| Crystal | Symmetry | Case | Method | Remark | Phononic thermal conductivity kph at 200 K [W m⁻¹ K⁻¹] | Phononic thermal conductivity kph at 400 K [W m⁻¹ K⁻¹] | Phononic thermal conductivity kph at 600 K [W m⁻¹ K⁻¹] |
|---|---|---|---|---|---|---|---|
| indium gallium zinc oxide | R3m | As on the O site, ordered model, (1 Ga + 3 Zn)-coordinated O site, neutral, 1 unpaired electron, 1e20 defects/cm³, averaged over directions | PBEsol (partly with r2SCAN force constants) + T-matrix and Boltzmann transport | the same calculation in r2SCAN missed its lab check; leaves out scattering by the defect's spin or reorientation; the real, disordered material conducts heat much less well | 19.3 | 10.2 | 7.21 |
| monoclinic HfO2 | P21/c | interstitial Mg, charge +2, no free-carrier scattering, 1e20 defects/cm³, averaged over directions | HSE06 (partly with r2SCAN force constants) + T-matrix and Boltzmann transport | the same calculation in r2SCAN missed its lab check on dopants that give free carriers; the defect's scattering is probably a little low; the host's anharmonic force constants fit less well than usual | 15.8 | 8.26 | 5.79 |
| wurtzite aluminum nitride | - | Cr interstitial defect, charge +3, 3 unpaired electrons, no free-carrier scattering, 1e20 defects/cm³, averaged over directions | r2SCAN + T-matrix and Boltzmann transport | this method missed its lab check on dopants that give free carriers; the defect's scattering is probably a little low; leaves out scattering by the defect's spin or reorientation | 215 | 111 | 79.0 |
| α-gallium(III) nitride | - | F interstitial defect, charge +1, no free-carrier scattering, 1e20 defects/cm³, averaged over directions | r2SCAN + T-matrix and Boltzmann transport | this method missed its lab check on dopants that give free carriers; the defect's scattering is probably a little low; rough, as an atom is too loosely held to be harmonic; its structure depends on the supercell's size | 137 | 85.2 | 63.2 |
| 4H-silicon carbide | - | Ru on the C site, 4H polytype, quasi-cubic (k) C site, neutral, 1e20 defects/cm³, averaged over directions | HSE06 (partly with r2SCAN force constants) + T-matrix and Boltzmann transport | the same calculation in r2SCAN missed its lab check; from a small supercell, whose images affect the defect strongly; rough, as it relaxed to another structure than r2SCAN's; that move may be an artifact of one k-point | 214 | 110 | 79.2 |
| alpha-Ga2O3 | R-3c | Ni on Ga's site, charge -1, 2 unpaired electrons, no free-carrier scattering, 1e20 defects/cm³, averaged over directions | PBEsol (partly with r2SCAN force constants) + T-matrix and Boltzmann transport | the same calculation in r2SCAN missed its lab check on dopants that give free carriers; the defect's scattering is probably a little low; leaves out scattering by the defect's spin or reorientation | 25.4 | 10.7 | 6.99 |